[DFT-r2SCAN] GaN, Li-P pair (Li_Ga–P_N), charge -2, C3v symmetry, local vibrational mode: the 6th highest of 7, 2-fold degenerate, in a phonon gap: mode kinetic energy fraction on the defect Li = 0.24, KE(N)/KE(mode) for N at 1.99 Å from defect Li (maximum over 3 such atoms) = 0.12, fractional contribution to the mode's kinetic energy from the 2nd largest contributor of 3 nitrogen atoms 1.99 Å from the defect's lithium = 0.12, proportion of the vibrational mode's kinetic energy carried by an N neighbour 1.99 Å away from the Li of the defect (3rd greatest share of 3 such neighbours) = 0.12, mode kinetic energy fraction on the top contributor of 5 nearby Ga atoms = 0.04, squared amplitude of the normalised mass-weighted eigenvector on a nearby Ga atom (2nd largest value among 5 such atoms) = 0.04
[DFT-r2SCAN] 4H-SiC (space group P63mc), Mg-Si pair (Mg_Si–Si_C), 4H polytype, charge -1, C3v symmetry, local vibrational mode: the 4th highest of 4, mostly of atoms other than the defect's Mg, in a phonon gap: kinetic energy fraction of the mode localized on the smaller contributor of the 2 Si neighbors at 2.62 Å from the defect Mg = 0.03